{"compound": "RbTaSBr4", "space_group": "C2", "method": "rVV10", "lowest optical phonon at the zone centre (negative if imaginary) [cm⁻¹]": 42.64}
{"compound": "AlNaS₄Zn₂", "space_group": "I4̄2m", "method": "HSE06", "formation energy [eV/atom]": -1.1}